Calculations on cubic BaTiO3 (Pm-3m) with r2SCAN + spin-orbit coupling yield a conduction spin splitting coefficient α of 0.00 eV Å. With r2SCAN + spin-orbit coupling, we obtain for Sr3SbI3 (Pm-3m) a conduction spin splitting coefficient α of 0.00 eV Å. With r2SCAN + spin-orbit coupling, we obtain for MgTiF6 (Fm-3m) a conduction spin splitting coefficient α of 0.00 eV Å. Calculations on Ca3AsCl3 (Pm-3m) with r2SCAN + spin-orbit coupling yield a conduction spin splitting coefficient α of 0.00 eV Å. Calculations on Li3Sc3HfSe8 (R-3m) with r2SCAN + spin-orbit coupling yield a conduction spin splitting coefficient α of 0.00 eV Å. Calculations on Rb2NaScCl6 (Fm-3m) with r2SCAN + spin-orbit coupling yield a conduction spin splitting coefficient α of 0.00 eV Å.